{"compound": "hydroxylated monoclinic HfO2(-111), with 2.3 terminal OH and 2.3 bridging OH per nm²", "system": "band of the bend of OH bonded to two Hf (the higher in wavenumber of 2 such; 2 modes per cell) at the reacting site before the step O-H* + SiCl4 → O-SiCl3* + HCl, 1.3 nm² cell", "method": "rev-vdW-DF2", "remark": "not checked against measurements", "infrared intensity (per cell, field normal to the surface) [km/mol]": 1.4}
{"compound": "(101)-oriented alpha-cristobalite SiO2 with a silanol number of 4.9 OH/nm2 (all single silanols)", "system": "reaction O-SiCl3* + OH → O-SiCl2(OH)* + Cl (ligand's substitution by a radical; following O-H* + SiCl4 → O-SiCl3* + HCl; the grafted Si is bonded to one O of the surface), simulation box cross-sectional area: 1.63 nm2", "method": "r2SCAN+rVV10", "remark": "not checked against measurements", "adsorption energy before reaction (negative if bound) [eV]": -0.15, "reaction energy (from the separated reactants to the separated products) [eV]": -0.89, "reaction energy (from the separated reactants to the separated products, at the best site found) [eV]": -1.17, "reaction energy (from the separated reactants to the adsorbed products, before desorption) [eV]": -1.30, "desorption energy of the gaseous product [eV]": 0.40}